Calculated properties

Within hybrid DFT (HSE06), the C_Si–V_Si pair in Si-I (most stable configuration on the diffusion path) (remark: a rival form or path lies close; the same calculation in r2SCAN missed its lab check) is found to have a relaxation volume (charge -1, Fermi level at the valence band top) of -32.6 Å³ and a relaxation volume (charge -1, Fermi level at the conduction band bottom) of -29.8 Å³.
Within RPBE, the Zr_Sc defect in L12 Al3Sc (remark: not checked against measurements) is found to have a relaxation volume of -0.7 Å³, a slope of the formation energy with tensile biaxial strain in the (001) plane of 5 meV/% and a slope of the formation energy with tensile strain under uniaxial stress along [100] of 2 meV/%.
Within DFT (r2SCAN), fluorine diffusing interstitially in TaSi2 (tantalum silicide) (space group P6_222) (rate-limiting transition state for 3D diffusion, F with 2 Si and 1 Ta neighbors) (remark: rough, from a coarse k-mesh) is found to have a relaxation volume of 13.0 Å³.
Within DFT (r2SCAN), the F_O defect in ordered Hf0.5Zr0.5O2 (space group Pc) (chemically ordered alloy, most stable configuration at every charge state) (remark: not checked against measurements) is found to have a relaxation volume (charge 0) of 2.7 Å³.